DFT results

We ran PBEsol on HSE06 geometries on a vacancy on the germanium sublattice (V_Ge) in rutile GeO2 (charge -3, spin 1/2, about C1 symmetry, nucleus: Ge with 6 O at 1.76 to 1.98 Å, 4.33 Å from the atom with the most spin) and found that its germanium-73 quadrupole coupling constant (QCC) is 23.2 MHz and its integrated spin magnetization in the atom's Voronoi volume is -0.001 electrons.